Simulation summary

Task: estimate the r²SCAN+rVV10 result for a Cu interstitial defect in Hg2CdSe3 [Cc].
Answer: volume that one added Cu atom takes up 23.9 Å³ and change of the cell's net moment with one Cu atom added 0.00 μB